[HSE06 hybrid DFT] N adatom on freestanding monolayer 1T-PtS2 (remark: the same atoms are lower as another defect; such sites, shapes and spins missed their lab check): nearest-neighbor distance of the N atom (to S) in the +1 charge state = 1.54 Å, vertical height of N above the outermost atomic layer of the monolayer, charge state +1 = 0.15 Å, net Bader charge of N in the +1 charge state = -1.14 e, μ_spin, net, at charge 0 = 1 Bohr magnetons, nearest-neighbor distance of the N atom (to S) in the 0 charge state = 1.57 Å, vertical height of N above the outermost atomic layer of the monolayer, charge state 0 = 0.45 Å
[HSE06 hybrid DFT] ordered ZnSe0.25S0.75 in P-43m, cubic, N substituting for Se (N_Se), ordered alloy: closest nitrogen–sulfur distance, charge state +1 = 1.82 Å, magnitude of the N displacement from its lattice site for defect charge +1 = 1.14 Å, closest nitrogen–zinc distance, charge state -1 = 1.96 Å, magnitude of the N displacement from its lattice site for defect charge -1 = 0.01 Å